Within r²SCAN+rVV10 shifted to the HSE06 gap, SrTeS3 [P2_1/m] is found to have a calculated onset–gap separation (E_onset − E_gap) of 0.22 eV, a direct-transition absorption onset at α = 10 × 10⁴ cm⁻¹ of 2.06 eV, a direct contribution to the absorption coefficient at 589 nm of 11 per μm and a theoretical maximum power conversion efficiency of a 0.5 μm thick solar cell from direct absorption of 25.5 %.
Na2VBr2Cl2 [Cmmm] was studied in r²SCAN+U+rVV10, where its mean local plus induced spin moment per V atom equals 3 Bohr magnetons.
Within r²SCAN+U shifted to the HSE06 gap, CoInGa2O6 [C2/c] is found to have a direct-transition absorption onset at α = 1 × 10⁴ cm⁻¹ of 3.26 eV, a calculated onset–gap separation (E_onset − E_gap) of 0.08 eV, a direct-transition absorption onset at α = 10 × 10⁴ cm⁻¹ of 3.33 eV, a direct contribution to the absorption coefficient at 589 nm of 0.00 per μm and a theoretical maximum power conversion efficiency of a 0.5 μm thick solar cell from direct absorption of 2.5 %.
Ca6Cr2N6H [R-3] was studied in r2SCAN, where its mean atomic volume equals 14.2 Å3/atom.